Calculated properties

* NaLuS2 (R-3m, No. 166): revPBE average electron effective mass 0.54 mₑ
* CdZnTe2 (P3m1), +1.6% uniaxial strain along [1-100], other dimensions held: GLLB-SC average electron effective mass 0.10 mₑ
* Cs2CdSe2O6 (R-3m, No. 166), (10-10) in-plane biaxial strain of -1.5%: DFT-PBE average electron effective mass 0.64 mₑ
* ordered Ge0.5Si0.5O2 (C2221, No. 20), -1% strain applied along the [001] axis: DFT-PBE average electron effective mass 0.52 mₑ
* SnAl2HfO6 (P4/mmm, No. 123), at 6 GPa: DFT-PBE average electron effective mass 0.49 mₑ
* ordered Ge0.3Si0.7 (Imm2, No. 44), (001)-plane biaxial strain: +3%, cell clamped out of plane: DFT-PBE average electron effective mass 0.28 mₑ
* wurtzite AlN (P63mc), +1.6% uniaxial strain along [0001], other dimensions held: DFT (LDA) average electron effective mass 0.31 mₑ
* CdZnSn2O6 (R3, No. 146): DFT-r2SCAN average electron effective mass 0.22 mₑ
* anatase-type ZrO2, (110) in-plane biaxial strain of -1%: DFT (LDA) average electron effective mass 0.56 mₑ
* open-framework Si (Si24), -3.6% strain applied along the [010] axis: SCC-DFTB (tight binding) average electron effective mass 0.40 mₑ; vs experiment: unstrained Si (phase not stated): electron mass 0.19 m_e (smallest effective mass)
* ordered Zr0.5Hf0.5O2 (Pnc2, No. 30): WC average electron effective mass 1.23 mₑ
* SnSi5Ge6 (Cm, No. 8): DFT-PBEsol (remark: doubtful: the gap is so narrow that the bands may be inverted) average electron effective mass 0.28 mₑ
* Hf2Ge3O10 (C2/m): LAK average electron effective mass 0.38 mₑ
* TiSiC2 (P3m1, No. 156): DFT-PBE average electron effective mass 0.94 mₑ
* CdBe3SSe3 (R3m, No. 160): WC average electron effective mass 0.87 mₑ
* SnGeSi2O8 (Pmmm, No. 47): DFT (LDA) average electron effective mass 0.30 mₑ